Computed values

Q: What does DFT (LDA) give for ScYAlN3 [Imm2] (remark: doubtful)?
A: The electron effective mass is 0.26 m_e.